Simulation summary

compound, case, functional, remark, IIR per cell (E ⊥ surface) [km/mol]
α-cristobalite SiO2(101) with 4.9 single silanols per nm², "band of the symmetric C-H stretch of CH2 bonded to C and Zn (one mode per cell) at the reacting site after the step O-SiMe3* + ZnEt2 → O-ZnEt* + SiMe3Et (earlier: SiMe3(NMe2) binds at O-H and loses NMe2 as HNMe2), 1.6 nm² cell", rev-vdW-DF2, not checked against measurements; the product may have lower forms, 4.6